First-principles data

FrAlGe (P4/nmm) / TASK / DOS within ~0.2 eV of E_F 0.066 states/eV per atom
LuPdSn (P31m, trigonal), neutral tin vacancy, 27-atom supercell, referenced to the pure elements / SevenNet-0 (machine-learned potential) (remark: doubtful: it relaxed to a cell whose proportions differ from the given one's by over 8%) / formation energy 1.69 eV
BaTiO3 (P2_1/m, monoclinic), (001) facet, slab thickness = 6.3 Å / HISS / ionization potential (IP) 6.73 eV
NbPtGe (P21/m) / HSE03 / DOS within ~0.4 eV of E_F 0.397 states/eV per atom
SrMgPtGa2 (Imm2, orthorhombic), (100) facet, slab thickness = 8.7 Å / DFT-HSE06 / theoretical energy band gap 0.00 eV
Ti2W2Co2NiPt (Cmmm, orthorhombic) / MACE-MPA-0 (machine-learned potential) / atomic volume 13.8 Å3/atom
SrZn3Ga9 (P-1), neutral Ga vacancy (next to 10 Ga, 1 Sr and 3 Zn), 26-atom cell, from the pure elements / WC (remark: doubtful: it includes the strain energy of another functional's geometry) / formation energy 0.51 eV
MnAl (P4/mmm), Au substituting for Al, 1 in 16 / PET-OMat-S (machine-learned potential) / substitution energy E_sub 0.83 eV
Hf2Rh2Au (P4/mbm), (100) surface, 3.7 Å film / DFT-PBEsol / theoretical energy band gap 0.00 eV
BiIn2SbTe6 (Pm, monoclinic), 2D sheet, 2 layers thick / r²SCAN+D3(BJ) / energy of cleavage 0.33 J/m2
Sc3NiAl3Si2 (P-62m), (10-10) surface, 11.3 Å film / DFT-PBEsol / specific surface energy 1.55 J/m2
L10 CoPt (P4/mmm), Mn substituting for Pt, 25% Mn / DFT-r2SCAN / a-axis length 2.701 angstrom / cell length c 3.657 angstrom / avg. dopant–NN distance (12 neighbors) 2.663 angstrom / change in average atomic volume 0.053 %
L12 Pt3Sn / optB88-vdW / DOS within ~0.4 eV of E_F 0.350 states/eV per atom
Zr2Sn3S7Se3 (Cm), sheet, 2 layers / r²SCAN+D3(BJ) / ionization potential (IP) 6.53 eV
Sr2MgAu3Al4 (C222, orthorhombic), thallium-on-aluminum substitution (site 1 of 3), substitution level 1/12 / r²SCAN-L (remark: doubtful: it includes the strain energy of another functional's geometry) / substitution energy E_sub 0.95 eV
NbB4 (C2/m, monoclinic) / DFT-HSE06 / atomic volume 9.0 Å3/atom